DFT results

When Rb2WOCl5 [I4mm] is calculated with r2SCAN+U+rVV10, the heat of formation is -1.81 eV per atom. When CuAg4Au4 [I4/mmm] is calculated with r2SCAN meta-GGA, the unscreened intraband plasma energy is 7.68 eV, the minimum principal-axis bare plasma energy ħω_p,min is 7.35 eV, the plasmonic figure of merit −ε′/ε″ at 633 nm is 5.2, the solar absorptance α_s (opaque) is 17 %, the T_vis of a 10 nm film is 57 % and the bandwidth of hyperbolic dispersion is 0.00 eV. We ran r2SCAN meta-GGA on CrCo2Ir [Ama2] and found that its Cr 3d PDOS at E_F (states/eV/Cr atom) is 0.59, its Co 3d PDOS at E_F (states/eV/Co atom) is 0.63 and its Ir 5d PDOS at E_F (states/eV/Ir atom) is 0.35. When Cs2Ce2O5 [C2/m] is calculated with r2SCAN meta-GGA, the average QTAIM charge of Cs is 0.85 e, the average QTAIM charge of Ce is 2.27 e and the average QTAIM charge of O is -1.25 e. We ran r2SCAN+rVV10 on Rb4ZnBi2 [R-3m] and found that its cell volume per atom is 48.4 Å^3/atom. We ran r2SCAN meta-GGA on NaLiSnO3 [C2/m] and found that its heat of formation is -1.99 eV per atom. We ran r2SCAN meta-GGA on RbAg(SO4)2 [P-1] and found that its energy above the convex hull is 17 meV per atom, its cohesive energy (E_coh) is 4.00 eV per atom and its density is 3.60 g/cm3. When Rb2CrCl4 [I4/mmm] is calculated with r2SCAN+U+rVV10, the Cr 3d PDOS at E_F (states/eV/Cr atom) is 0.51 and the Cl 3p PDOS at E_F (states/eV/Cl atom) is 0.040.